Computed values

With band alignment in G0W0 (on r²SCAN's bands), we obtain for the (101) face of Cs₂HfI₄Br₂ (space group P4₂/mnm) (remark: about 0.4 eV less on a face of like energy) a height of the G0W0 conduction band minimum above the proton reduction level at pH 7 of 1.19 eV and a lesser of the water reduction and oxidation margins at pH 7 from G_0W_0 band edges of the most stable face of 1.19 eV.